Simulation summary

r2SCAN meta-GGA predicts that Cu9GeV3Se12 (Cmm2) has a largest atomic moment of 1.29 μB and a magnetisation of 0.00 T. r2SCAN+rVV10 gives AlBi2O5 (P1) a volume of 12.9 Å³ per atom. r2SCAN+rVV10 predicts that Al2DyPBr6 (P3) (remark: 4f moments left out) has a net magnetic moment of 0.00 μB per atom. r2SCAN+rVV10 predicts that PtScGe2As5 (P-1) has a formation energy of -0.51 eV per atom. r2SCAN+rVV10 predicts that NbCrYO7 (P-1) has a formation energy of -2.78 eV per atom. r2SCAN+rVV10 gives Cu3Sn2O5 (Cmc21) a formation energy of -1.22 eV per atom. HSE06 hybrid DFT predicts that Be3MgO4 (Pca2_1) has a calculated least direct gap of 6.77 eV, a density of 3.11 g/cm³ and an energy above competing phases of 51 meV/atom. r2SCAN+D4 predicts that V3CsSe3 (P2_1/m) has a density of 4.92 g/cm³, an energy above competing phases of 11 meV/atom and a states at Fermi level of 0.33 per eV per atom. HSE06 hybrid DFT predicts that GaInCs2O4 (I-4) has a calculated least direct gap of 4.04 eV and a calculated band gap with spin-orbit coupling of 4.00 eV. r2SCAN meta-GGA predicts that RuB3 (P-6m2) has a volume of 8.2 Å³ per atom. r2SCAN meta-GGA predicts that GeRu2O5 (Pmn2_1) (remark: the magnetic order is undecided) has a net magnetic moment of 0.05 μB per atom. r2SCAN meta-GGA predicts that Nb2Cu2B (Pm) has a volume of 12.9 Å³ per atom. PBEsol+DMFT at 600 K with a fixed double counting gives ordered Co2Ge0.5Si0.5 (Pbam) (double counting: fixed, bands: pbesol, kelvin: 600) a magnetic ions' share of the states at the poorer edge of the gap by DMFT, taken as 0 if there is no gap or a wide band sets it of 0.00 %. r2SCAN meta-GGA predicts that Ga2MgSiO6 (Aem2) has a net magnetic moment of 0.00 μB per atom. r2SCAN meta-GGA predicts that Mn3Ni2O8 (C2/m) has a formation energy of -1.77 eV per atom. r2SCAN meta-GGA gives the (100) surface of Pd2CoSi (Pnma) a work function of 4.82 eV.